Computed values

| formula | symmetry | theory | band gap Eg neglecting spin-orbit coupling (r2SCAN) [eV] | experiment |
|---|---|---|---|---|
| Cu2 K1 Na3 P2 | Pm, no. 6 | r2SCAN | 0.87 | - |
| La2SiO5 (lanthanum monosilicate) | P2_1/c, no. 14 | r2SCAN | 4.98 | optical gap = 4.94 eV (undoped, indirect-allowed Tauc plot, diffuse reflectance) |
| H4 Pb1 Se1 | Cmcm, no. 63 | r2SCAN | 2.46 | - |
| Ga1 Na1 Rb2 Sb2 | Ibam, no. 72 | r2SCAN | 0.99 | - |
| Al1 Hg2 K1 Se4 | I222, no. 23 | r2SCAN | 1.37 | - |
| Ca1 Sb4 Te7 | P-3m1, no. 164 | r2SCAN | 0.47 | - |
| Na4O(CO3) | P1 | r2SCAN | 2.29 | - |
| Rb6MgCl8 | Fm-3m | r2SCAN | 5.27 | - |
| Hf1 P2 S6 | R3, no. 146 | r2SCAN | 2.30 | - |
| Cd1 Li1 P1 S4 | I-4, no. 82 | r2SCAN | 3.21 | - |
| Cl8 H2 I1 Rb1 | P-1, no. 2 | r2SCAN | 2.71 | - |
| FrH | Pm-3m | r2SCAN | 2.91 | - |